Computed values

Formula  Symmetry  System  Theory  Remark  Result
H adlayer on the mixed Al/Ir-terminated IrAl(110) surface  -  supercell area of 1.02 nm²  r2SCAN+rVV10//rev-vdW-DF2  not checked against measurements  E_f per adsorbate at 15.6 nm⁻² (average, referenced to H2(g)) -0.67 eV; E_f per adsorbate at 17.6 nm⁻² (average, referenced to H2(g)) -0.53 eV; E_f per adsorbate at 21.5 nm⁻² (average, referenced to H2(g)) -0.31 eV; E_f per adsorbate at 23.5 nm⁻² (average, referenced to H2(g)) -0.23 eV
ZrO2(-111) (monoclinic, clean surface)  -  Si atom (in Cl3Si; bonded to 3 Cl, and to O of the surface) of reacted SiCl4 (split into Cl3Si (on O and Zr) and Cl (on Zr)), at a coverage of 0.75/nm²  r2SCAN on r2SCAN+rVV10 geometries  other products may be lower  Si Bader charge (ground state) 2.98 e; Bader charge on core-ionised Si, counting the hole's positive charge 2.63 e; number of electrons gained by the adsorbate on core-hole formation from Bader analysis, which overestimates the charge transfer 0.32
gas-phase reaction Ti(C5Me5)(OMe)3 → Ti(C5Me5)H(OMe)2 + HCHO  -  -  PBE0-D3(BJ)  -  magnitude of the imaginary vibrational frequency at the first-order saddle point 248 cm-1; RTS(C-H) for bond breaking 1.491 Å; RTS(Ti-O) for bond breaking 3.038 Å; forming Ti-H bond length in the transition state 1.770 Å
silicon (100)-(2×1) with a single hydrogen on each dimer atom  -  etch step (*Ge)2(*GeH)SiF + HF(g) → (*Ge)(*GeH)SiF2 + *GeH (HF breaking the Si-Ge back bond; Ge in place of three of the site's Si neighbours), 1.18 nm² supercell  r2SCAN+rVV10  -  Si-F distance of the newly formed bond in the product 1.60 Å; Ge-H distance of the newly formed bond in the product 1.54 Å
wurtzite CoO(0001) with 5.7 bridging OH per nm² (a model of cobalt's native oxide)  -  reaction C5H7O2* + H2 → Hacac + H* at a full inhibitor layer of acetylacetone (enol) (bound by Hacac + OH* → C5H7O2* + H2O; 2.8 per nm²), 1.40 nm² cell  r2SCAN+rVV10  -  zero-point vibrational energy (ZPVE) correction to the transition-state energy vs separated reactants 0.07 eV
low-density non-crystalline InGaZnO4 (mass density 5.24 g/cm³)  -  Zn atom (bonded to 4 O at 1.90 to 2.06 Å), defect-free, melt-quenched sample 3  r2SCAN with semicore states  such values missed their lab check; a learned potential made the glass  C_Q(⁶⁷Zn) 14.9 MHz
gaseous MnH(CO)4  -  name: tetracarbonylhydridomanganese  PBE0-D3(BJ)//ωB97X-D3(BJ)  not checked against measurements; a ground state's spin is unsure  IE_ad 8.06 eV
gas-phase dissociative electron attachment e⁻ + MoO2Cl(OEt) → MoO2Cl + OEt⁻  -  -  B2GP-PLYP-D3(BJ)//ωB97X-D3(BJ)  not checked against measurements  minimum energy thermochemically required for the reaction at 0 K 2.79 eV
HfO2  Pca21  Ti on Hf's site  r2SCAN with HSE06 band edges  this method missed its lab check on levels  zero-phonon energy for hole capture at a centre of charge -1 3.95 eV; reorganization energy for hole capture by the q = -1 defect 0.93 eV; mean phonon energy ħω for hole capture at q = -1 70 meV; lower bound on the electron–phonon coupling strength (Huang–Rhys S) for hole capture at defect charge -1 13.3; classical energy barrier for hole capture by multiphonon emission at charge -1 2.47 eV; emission bandwidth at 300 K for hole capture by a center of charge -1 0.64 eV
gaseous Zr(CF3)Cl3  -  name: trichloro(trifluoromethyl)zirconium  ωB97M-V//ωB97X-D3(BJ)  -  Zr(4d) character of the attached electron's orbital at the anion's equilibrium geometry 75 %; Cl(3p) character of the attached electron's orbital at the anion's equilibrium geometry 10 %; Zr(5s) character of the attached electron's orbital at the anion's equilibrium geometry 5 %; fraction of the relaxed anion's excess-electron orbital outside the occupied free-atom shells 7 %; RMS orbital radius of the additional electron in the relaxed negative ion 1.6 Å
a free-standing (100) film of 6 cation layers cut from cubic (fluorite, Fm-3m) CeO2  -  with 4 H2O taken up on each face per 29 Å² cell  r2SCAN+rVV10  not checked against measurements  distance between cation planes 1 and 2, counting inward from the surface (average of top and bottom faces) 2.713 Å; distance between cation planes 2 and 3, counting inward from the surface (average of top and bottom faces) 2.713 Å; distance between cation planes 3 and 4, counting inward from the surface (average of top and bottom faces) 2.714 Å
B/Gd co-substituted wurtzite AlN with cation-site fractions of 16.7% B and 16.7% Gd  -  cell and ions relaxed to zero stress, single Al32B8Gd8N48 SQS cell  PBEsol  the same calculation in r2SCAN+rVV10 missed its lab check  electromechanical coupling factor kt² 8.8 %
gas-phase dissociative ionization e⁻ + MoO(NMe2) → Mo(NMe2) + O⁺ + 2 e⁻  -  -  CCSD(T)//ωB97X-D3(BJ)  not checked against measurements; a large triples correction  minimum energy thermochemically required for the reaction at 0 K 20.33 eV
methylated amorphous SiO2 with 2.8 Si-CH3/nm² and 1.4 OH/nm² (model of SiOCH)  -  (benzene)(1,3-cyclohexadiene)ruthenium adsorbed on a full inhibitor layer of acetic acid (bound by AcOH + OH* → C2H3O2* + H2O; 0.7 per nm²), 1.45 nm² slab cell, gas phase at 10 Pa  transition-state theory on HSE06-D3(BJ)//r2SCAN+rVV10  not checked against measurements; one patch of a glass that a learned potential made; the slab may have a lower form; with estimated vibrations  log10 of the equilibrium fractional coverage of the molecular (non-dissociated) precursor state at 250 °C, ignoring its reactions -8.1
reaction SiCl2N(C(CH3)(NCH3))(CH3)* → Me-amd* + SiCl2* on Ni/Si-terminated NiSi(010) (axes b < a < c)  -  Me-amd: N,N'-dimethylacetamidinate  r2SCAN+rVV10//rev-vdW-DF2  not checked against measurements  ΔE_rxn (species adsorbed separately) -0.77 eV
hydroxylated α-Al2O3(0001) termination with 15.3 μ-OH/nm²  -  F atom (in F4Mo; bonded to Mo; accepting an H bond from O; one of 4 alike) of the adsorbed product of the step O-H* + O-MoF5* → (O)2MoF4* + HF (earlier: MoF6 binds at O-H and loses F as HF), at a coverage of 0.73/nm²  r2SCAN+rVV10  the product may have lower forms  d(F–Mo) 1.94 Å; H···acceptor distance of the hydrogen bond accepted from O 1.80 Å; height along the surface normal, measured from the adsorbate-free slab's topmost heavy atom 2.1 Å